Calculated properties

formula, space group, method, remark, energy relative to the composition-weighted average of BaBrI and SrBrI in their P4/nmm forms [meV/atom]
ordered Ba0.75Sr0.25BrI, "I4mm, No. 107", optB86b-vdW, doubtful: it includes the strain energy of another functional's geometry, 3.392
ordered Ba0.25Sr0.75BrI, "I4mm, No. 107", TPSS, doubtful: it includes the strain energy of another functional's geometry, 3.649